First-principles data

Ga4CdP4S [R3m], Ga-site vacancy, lattice site 3a (0 0 0.59), growth environment most favourable for its incorporation; r²SCAN with HSE06 band edges (remark: further charges may be stable); formation energy with Fermi level in mid gap: 2.21 eV
CdHgMg2Se4 [I-42m], Mg-site vacancy; DFT-HSE06 (remark: further charges may be stable); transition level above valence band (+3/+2): 0.02 eV; transition level below conduction band (+3/+2): 1.96 eV; transition level above valence band (+2/0): 0.64 eV; transition level below conduction band (+2/0): 1.34 eV; transition level above valence band (0/-2): 1.01 eV; transition level below conduction band (0/-2): 0.97 eV